First-principles data

An O atom (neighbours Zn at 1.97 Å (which has 4 O), Zn at 1.98 Å (4 O), In at 2.22 Å (6 O), In at 2.35 Å (5 O); 2.48 Å from the defect) at an O vacancy holding one H (charge +1; as H on metal; the missing O was bonded to 2 In and 1 Zn; nearest metals Zn at 2.1 Å, In at 2.1 Å, In at 2.1 Å, Ga at 3.0 Å and Zn at 3.5 Å) in amorphous InGaZnO4 (cooled at 3 K/ps) was studied in LAK on r²SCAN geometries (remark: such values missed their lab check; a learned potential made the glass), where its quadrupole coupling C_Q of ¹⁷O equals -4.01 MHz and its field-gradient asymmetry η equals 0.63.